{"compound": "SnPbGe3Si3", "space_group": "Pm", "system": "+0.8% biaxial strain in the (001) plane", "method": "DFT (PBEsol)", "elastic strain energy [meV atom⁻¹]": 1.227, "mean in-plane stress (negative in compression) [GPa]": 0.901}